First-principles data

crystal & space group & system & method & remark & result \\
\hline
monoclinic In2ScGa2AlN6 & Cm & - & GGA-PBE & - & ΔE_f -0.6 eV atom⁻¹ \\
1T-Nb2CS2 & - & - & PET-OMat-S (machine-learned potential) & doubtful: it includes the strain energy of another functional's geometry & ΔE_f -0.9 eV atom⁻¹ \\
trigonal MoSSe & P3m1 & I incorporated on the Se sublattice (ISe) (site 2 of 4), site fraction 1/12 & PBE+D3(BJ) & - & length of lattice vector a 3.215 Å; c 24.92 Å; average of the 3 shortest interatomic distances from the doping site 2.768 Å; lattice volume change on a per-atom basis 0.966 % \\
cubic Sr6SnPbO2 & Fm-3m & - & MACE-MPA-0 (machine-learned potential) & - & ΔE_f -1.5 eV atom⁻¹ \\
In2GaAlSb4 & P-4m2 & - & PET-OMat-S (machine-learned potential) & - & VRH shear modulus G 21.73 GPa; isotropic Young's modulus in the Voigt–Reuss–Hill (VRH) scheme 55.38 GPa; elastic stiffness constant C11 74.42 GPa; elastic stiffness constant C12 17.76 GPa; elastic stiffness constant C13 31.39 GPa; elastic stiffness constant C33 58.61 GPa \\
monoclinic SnPt3S4Se4 & P2/m & Cl incorporated on the S sublattice (ClS) (site 2 of 2), 12.5% Cl doping & PBE0 & - & computed E_LUMO − E_HOMO 0.000 eV \\
rhombohedral MgCdGe2O6 & R3 & - & GGA-PBEsol & - & conduction-band effective mass 0.26 mₑ \\
(11-20) trigonal HfZrTiN3 surface & P3m1 & 7.8 Å thick & GGA-PBEsol & - & DOS within ~0.2 eV of E_F 0.533 states/eV per atom \\
rhombohedral bismuth chromite (BiCrO3) & R32 & neutral vacancy on the O sublattice (VO) (6-fold site), periodic cell with 30 atoms & GGA-PBE & - & net magnetic moment of the simulation cell (spin only) 19.96 Bohr magnetons; max. atomic spin moment m_s 3.438 Bohr magnetons \\
(100) orthorhombic Ga2AlAs3 surface & Imm2 & 10.0 Å thick & GGA-PBE & - & E_vac − E_VBM 5.0 eV \\
Pd2Ni3 & C2/m & - & GGA-PBE & - & DOS within ~0.2 eV of E_F 1.613 states/eV per atom; spin polarization around the Fermi energy -80.27 %; max. atomic spin moment m_s 0.775 Bohr magnetons \\
trigonal Cd6Se5Te & P3m1 & - & HSE06 & - & computed largest energy gap near the Fermi level 0.893 eV; computed E_LUMO − E_HOMO 0.893 eV \\